Calculated properties

HSE06 hybrid DFT run on baddeleyite (ZrO2), complex formed by C at the O position and Hf at the Zr position, charge +1, spin 1/2, on the O site with 3 Zr at a mean 2.09 Å, about C1 symmetry, nucleus: Zr with 7 O at 2.07 to 2.25 Å, 3.06 Å from the atom with the most spin (remark: the isotropic part is numerically unsure by about 3 MHz; the isotropic part lacks core polarization) finished: isotropic ⁹¹Zr hyperfine coupling a = -5.25 MHz
PBEsol on HSE06 geometries run on HfZrO4 [Pc], Fe on Hf's site, polar orthorhombic phase, Hf and Zr in alternate (001) planes, charge +1, spin 5/2, about C1 symmetry, nucleus: Zr with 7 O at 2.03 to 2.25 Å, 3.31 Å from the atom with the most spin (remark: hardly checked against measurements for such a metal; a lower, rearranged state exists; not a gapped ground state in this method; the isotropic part is numerically unsure by about 3 MHz; the isotropic part lacks core polarization) finished: isotropic ⁹¹Zr hyperfine coupling a = -2.69 MHz